crystal	symmetry	case	functional	density of states within about 0.4 eV of the Fermi level [states/eV per atom]
Ta2WMoN4	P3m1	P substituting for N (next to 6 Ta), 1 in 16	SOGGA	0.307